Calculated properties

When an ordered monolayer of the carboxylic acid C5H10O2 (R-COOH → RCOO* + ½ H2, R = butyl) on bare Pd(111) is calculated with optB88-vdW on rev-vdW-DF2 geometries (remark: not checked against measurements; r2SCAN+rVV10's magnetism here may be an artefact; a small difference, which magnifies errors), the reaction energy per added molecule (on going from 3.81 to 4.36 per nm², negative if favourable) is -1.0 eV and the reaction energy per added molecule (on going from 4.36 to 5.09 per nm², negative if favourable) is -0.2 eV. When a single Y adatom on Pt(100) is calculated with r2SCAN+rVV10 (remark: this method missed its lab check on barriers), the hopping diffusion barrier in the easiest direction is 0.887 eV and the barrier for exchange with a surface atom is 0.880 eV. We ran rev-vdW-DF2 on the band of the symmetric C-H stretch of CH3 bonded to C (3 modes per cell) at the reacting site after the step Si-H* + Hf(NEtMe)4 → Si-Hf(NEtMe)3* + HNEtMe on Si0.5Ge0.5(100)-(2×1), with one H on each dimer atom (1.2 nm² cell) (remark: not checked against measurements; one random arrangement of the alloy; the product may have lower forms) and found that its infrared intensity (per cell, field normal to the surface) is 13 km/mol. When an yttrium substitutional on aluminum in GaAlSb2 [P-4m2] (ordered phase of the alloy) is calculated with r2SCAN+rVV10 with HSE06 band edges, the only stable charge is 0.00 e. When a cobalt substitutional on zirconium in monoclinic zirconium oxide (charge 0, spin 5/2, about C1 symmetry, nucleus: Co with 6 O at 1.84 to 2.15 Å, part of the defect and with the most spin) is calculated with HSE06 hybrid DFT (remark: not checked against measurements), the quadrupole coupling eQVzz/h of ⁵⁹Co is 154 MHz and the field-gradient asymmetry η is 0.21. We ran HSE06-D3(BJ)//r2SCAN+rVV10 on the reaction O-GaEt2* + H2O → O-GaEt(OH)* + C2H6 (co-reactant's ligand exchange; following O-H* + GaEt3 → O-GaEt2* + C2H6; the grafted Ga is bonded to one O and one OH of the surface) on hydroxylated monoclinic HfO2(-111) with 2.3×10¹⁴ cm⁻² terminal and 2.3×10¹⁴ cm⁻² bridging OH groups (1.31 nm² simulation cell) (remark: not checked against measurements) and found that its adsorption energy before reaction (negative if bound) is -1.33 eV, its reaction energy (from the separated reactants to the separated products) is -1.50 eV, its reaction energy (from the separated reactants to the adsorbed products, before desorption) is -1.89 eV and its desorption energy of the gaseous product is 0.39 eV. When the reaction SiH3N(CH3)2* → SiH2N(CH3)2* + H* on Si-terminated Mo3Si(110) precovered with 8.9 Si per nm² (1.35 nm² cell) is calculated with harmonic transition-state theory on r2SCAN+rVV10//rev-vdW-DF2 (remark: the same calculation in rev-vdW-DF2 missed its lab check on clean surfaces' barriers; may be too fast, as any rise to the separated fragments isn't counted), the log10 of the forward rate constant in s⁻¹ (200 °C) is 8.5, the log10 of the forward rate constant in s⁻¹ (300 °C) is 9.1, the log10 of the forward rate constant in s⁻¹ (400 °C) is 9.6 and the log10 of the reaction probability per collision from the gas (300 °C) is -0.2. When the open step (edge ∥ [11-2]) on the (111) surface (Ti termination) of titanium(III) nitride (TiN) [Fm-3m] (unreconstructed, step height one layer, (7 11 9) vicinal with 13.4 Å terraces, most stable edge termination (PBEsol, chemical potentials midway between pure-element limits), minimum-coordination atom Ti with 3 neighbours, 1 extra N atom per period beyond the crystal and its terraces) is calculated with DFT (PBEsol), the lowering of the step energy by relaxation (per period) is 630 meV, the number of missing neighbours per period (within 2.53 Å, beyond the terraces') is 0.00, the step period is 5.16 Å and the step height is 2.43 Å. When a C vacancy with added 4 H near the interface of nitrided SiO2 on the polar faces of 4H-SiC (3.8 Å into the 4H-SiC from interface 1, the Si face, (0001), of 4H-SiC against nitrided SiO2) is calculated with r2SCAN meta-GGA (remark: one site in one model; a metastable level in HSE06; the same calculation in HSE06 missed its lab check), the transition level above valence band of 4H-SiC (+2/+1) is 1.06 eV. We ran r2SCAN ΔSCF on r2SCAN+rVV10 geometries on a C atom (in C2H3O2; bonded to 3 H and C) of reacted acetic acid (split into C2H3O2 (on In) and H (on O)) on hydroxylated bixbyite In2O3(111) substrate with 3.4 × 10¹⁴ bridging OH groups/cm² (θ = 0.56 nm⁻²) (remark: other products may be lower) and found that its core-level C 1s binding energy (from the vacuum level of the adsorbate-free surface, calibrated to one measured line) is 290.01 eV. When a boron substitutional on carbon neighboring a nitrogen substitutional on carbon in zincblende carborundum (3C polytype, charge +1, spin 1/2, about Cs symmetry, nucleus: Si with 3 C at 1.89 Å and 1 B at 1.94 Å, 1.94 Å from the atom with the most spin) is calculated with r2SCAN on HSE06 geometries (remark: the isotropic part lacks core polarization), the isotropic ²⁹Si hyperfine coupling a is 19.9 MHz and the axial ²⁹Si hyperfine coupling b (A∥ = a + 2b) is 0.64 MHz. We ran DFT (PBEsol) on polar orthorhombic (Pca21) HfO2 with Mg on 3.12% of the cation sites and W on 3.12% of the cation sites (stress-free boundary conditions, one quasirandom Hf30MgWO64 simulation cell, whole-cell polarization switching that swaps polar and spacer layers) (remark: the same calculation in r2SCAN+rVV10 missed its lab check; real films switch at far lower fields) and found that its intrinsic coercive field from the path's steepest slope (forward) is 13.3 MV/cm and its intrinsic coercive field from the path's steepest slope (backward) is 13.1 MV/cm.